Compound, Space group, Case, Method, Remark, Result
reaction Ru(acac)2(CO)2(g) + 3 N2H4(g) → Ru(s) + 6 HCN(g) + 6 CO(g) + 10 H2(g), -, acac: acetylacetonate, RPBE//rev-vdW-DF2, "this method missed its lab check, putting depositions too far uphill", electronic reaction energy 13.02 eV; reaction free energy with each gas at 1 bar (200 °C) -2.17 eV; reaction free energy with each gas at 1 bar (300 °C) -4.71 eV; reaction free energy with each gas at 1 bar (400 °C) -7.27 eV
"dried amorphous SiO₂ with 1.4 × 10¹⁴ free OH/cm² and strained, exposed surface Si", -, "reaction [C4H9S]* + MoO2Cl2 → Cl* + [C4H9S]MoO2Cl at a full inhibitor layer of butanethiol (bound by BuSH → C4H9S* + H*; 0.7 per nm²), at a gas pressure of 10 Pa, in a 1.45 nm² simulation cell", transition-state theory on r²SCAN+rVV10, not checked against measurements; one patch of a glass that a learned potential made; the slab has a lower form; with estimated vibrations, "log10 of the net rate per site in s⁻¹, ignoring competing reactions (250 °C) -4.6; log10 of the net rate per site in s⁻¹, ignoring competing reactions (400 °C) -3.8; log10 of the net rate per site in s⁻¹, ignoring competing reactions (550 °C) -3.2"
second transition state in the aqueous cleavage of the Si-O bond of Si(OSiH3)3-OH (a cluster model of SiO2) by HF2⁻ with NH4⁺, -, "3 further explicit waters, etchant at 1 mol/L, its parts already together, associative path; at this point: H transfer", B3LYP-D4/C-PCM, -, Si-O distance (bond to the leaving group) 1.795 Å; magnitude of the imaginary frequency 153 cm-1
gaseous Ni(PF3)3, -, name: tris(trifluorophosphine)nickel, PBE0-D3(BJ)//ωB97X-D3(BJ), not checked against measurements; the double hybrid and the other functionals disagree, vertical ionization energy 8.63 eV; adiabatic ionization energy 7.75 eV
low-density a-InGaZnO₄ model with ρ = 5.53 g·cm⁻³, -, "O atom (bonded to 1 In and 2 Ga; to 2 In and 1 Ga without the defect; 3.05 Å from the defect) at interstitial H (charge -1; as a hydroxyl; nearest metals In at 2.5 Å, Ga at 2.5 Å, Ga at 2.6 Å, Zn at 2.6 Å and In at 3.1 Å)", r2SCAN, "not checked against measurements; a learned potential made the glass; metals trap two of the electrons, and in HSE06 such forms are almost never as stable as charge +1; includes a lasting rearrangement of the glass; without the cell's charged background, about 0.2 eV higher per unit of positive charge; with the core hole its sign may differ", initial-state O 1s binding-energy shift (relative to its element's mean in the defect-free film) 0.62 eV; initial-state O 1s binding-energy shift (relative to the same atom without the defect) 1.05 eV
"hydroxylated monoclinic HfO2(-111), with 2.3 terminal OH and 2.3 bridging OH per nm²", -, "C atom (bonded to H and 2 O) of intact adsorbed HCOOH, coverage 0.76 per nm²", PBEsol ΔSCF on r²SCAN+rVV10 geometries, "its lab check passed, but had no case like this; at best metastable, as a reacted form is lower; less sure, as electrons probably drifted into a level that the hole pulls down", "core-level C 1s binding energy (from the vacuum level of the adsorbate-free surface, calibrated to one measured line) 294.16 eV"
amorphous Al₂O₃ surface with an OH density of 7.2 nm⁻², -, "reaction [C6H5N]H* + AlMe3 → [C6H5N]AlMe2* + CH4 (AlMe3 = trimethylaluminium) at a full inhibitor layer of aniline (bound by aniline + OH* → C6H6N* + H2O; 4.5 per nm²), at a gas pressure of 10 Pa, in a 1.11 nm² simulation cell", transition-state theory on HSE06-D3(BJ)//r²SCAN+rVV10, not checked against measurements; one patch of a glass that a learned potential made; the slab has a lower form; with estimated vibrations, log10 of the rate constant of the reaction from the adsorbed state in s⁻¹ (250 °C) -7.1
crystalline CuCl₂, C2/m, etch reaction CuCl2(s) + CH3OH(g) → CuCl(OCH3)(g) + HCl(g), r²SCAN+rVV10, -, overall reaction energy per atom removed 2.55 eV
Si(111) with a monolayer of H (one on each outermost Si atom), -, "etch step (*Si)GeBr3 + HCl(g) → *SiH + GeBr3Cl(g) (HCl breaking the last Ge-Si back bond), 1.15 nm² supercell", transition-state theory on HSE06-D3(BJ)//r²SCAN+rVV10, r2SCAN+rVV10 missed its lab check on barriers, "log10 of the rate of crossing the barrier in s⁻¹ (from the gas at 1 Torr, per free site, 25 °C) -36.4; log10 of the rate of crossing the barrier in s⁻¹ (from the gas at 1 Torr, per free site, 250 °C) -19.5; log10 of the rate of crossing the barrier in s⁻¹ (from the gas at 1 Torr, per free site, 600 °C) -10.4; log10 of the rate constant of crossing the barrier in s⁻¹ (from the adsorbed state, 25 °C) -31.6; log10 of the rate constant of crossing the barrier in s⁻¹ (from the adsorbed state, 250 °C) -13.1; log10 of the rate constant of crossing the barrier in s⁻¹ (from the adsorbed state, 600 °C) -3.2"
dissociation of adsorbed NH₂NH into adsorbed NH₂N and H on Ir(211), -, -, harmonic transition-state theory on optB88-vdW//rev-vdW-DF2, the same calculation in rev-vdW-DF2 missed its lab check on barriers, "log10 of the forward rate constant in s⁻¹ (200 °C) 2.8; log10 of the forward rate constant in s⁻¹ (300 °C) 4.7; log10 of the forward rate constant in s⁻¹ (400 °C) 6.1; log10 of the backward rate constant in s⁻¹ (300 °C, per site at unit coverages) -1.1"
aqueous cleavage of the Al-O bond of Al(OH)2(H2O)-OSi(OH)3 (a cluster model of a silicate of Al) by two HF, -, "3 additional explicit water molecules, 1 M preassociated etchant, incoming ligand binds to the metal first", PBE0-D3(BJ)/SMD//B3LYP-D4, "this method missed its lab check; includes the metal's uptake of water; the metal may hold too few waters; forms with a further bridge, which can be much lower, were left out", "Gibbs energy of the third intermediate relative to the separated reactants (with the bond whole and a new group other than water on the metal, 25 °C) -54.4 kJ/mol; Gibbs energy of the fourth transition state relative to the separated reactants (Al-O breaks, 25 °C) -44.8 kJ/mol; Gibbs energy of the product complex relative to the separated reactants (25 °C) -71.8 kJ/mol"
amorphous TiSi2, -, melt-quenched, PBEsol, a learned potential made the glass, density of states at the Fermi level 0.51 states/(eV atom); energy above the Fddd crystal 0.282 eV/atom
pristine Mo(110), -, "C atom (bonded to H and 2 C, and to 2 Mo of the surface) of intact adsorbed PhSH, adsorbed at an areal density of 0.89/nm²", r²SCAN+rVV10, "at best metastable, as a reacted form is lower", bond length C-H 1.10 Å; bond length C-C 1.46 Å; shortest bond length C-Mo (to the surface) 2.46 Å; longest bond length C-Mo (to the surface) 2.48 Å; height above the adsorbate-free surface's top heavy atom 2.0 Å
amorphous In-Ga-Zn-O (In:Ga:Zn = 4:1:1), -, "O atom (bonded to 3 In at 2.04 to 2.17 Å), no defects, quench #3", r²SCAN with semicore states, "such values missed their lab check; a learned potential made the glass; the sign means little, as η is near 1", quadrupole coupling C_Q of ¹⁷O -4.12 MHz
zinc blende Al0.83Sc0.17N with Y on 16.7% of the cation sites, -, "stress-free, one quasi-random Al32Sc8Y8N48 cell", r2SCAN, the same calculation in HSE06 missed its lab check, computed band gap (counting any defect levels) 3.1 eV
GaAs, "F4̄3m, No. 216", "Mg_Ga at the Ga core of the 90° Shockley partial dislocation, Burgers vector 1/6⟨112⟩, line along ⟨110⟩, glide plane (111), core structure: glide set, with the double-period reconstruction, one defect per 16.0 Å of line", r2SCAN, "this method missed its lab check in Si; includes the potential of a charged line, which depends on the cell", "binding energy to the dislocation (positive if they attract, Fermi level at mid-gap, charge +1 at the core and -1 in the bulk) 0.24 eV; binding energy to the dislocation (positive if they attract, charge -1) 0.23 eV"
bimolecular gas-phase exchange SiCl(CH₃)₃ + BH₃ → SiHCl(CH₃)₂ + BH₂CH₃, -, -, CCSD(T)//ωB97X-D3(BJ), not checked against measurements, "activation enthalpy at 298 K (from separated reactants, singlet path) 59.2 kJ/mol"
product complex of the gas-phase abstraction TaH3Cp2 + OH → TaH2Cp2 + H2O, -, multiplicity: doublet, ωB97X-D3(BJ), -, Ta-H distance (bond that the reaction breaks) 2.85 Å; Ta-H Mayer bond order (bond that the reaction breaks) 0.04; O-H distance (bond that the reaction forms) 0.98 Å; O-H Mayer bond order (bond that the reaction forms) 0.97
the gas-phase ion-pair formation e⁻ + Ir(Me-amd)(CO) → Ir(CO)⁺ + Me-amd⁻ + e⁻, -, "Me-amd: N,N'-dimethylacetamidinato", B2GP-PLYP-D3(BJ)//ωB97X-D3(BJ), not checked against measurements, thermochemical threshold energy at 0 K 10.75 eV
"thermal ALD of NiSi on Ni/Si-terminated NiSi(111) from Ni(CH2CHCH2)Cp, then SiCl4, then H2", -, "doses: 10 Pa for 2 s then 100 Pa for 10 s then 100 Pa for 10 s, with 5 s purges", a mean-field microkinetic model on RPBE//rev-vdW-DF2 (worse than guessing on published processes), "this model missed its lab check; the model has no sink for the precursor's carbon, so any that stays limits growth; self-limited growth, off the film's composition, with solid C favoured; not yet steady", net Ni growth per cycle (300 °C) 0.28 atoms/nm²; net Si growth per cycle (300 °C) 0.00 atoms/nm²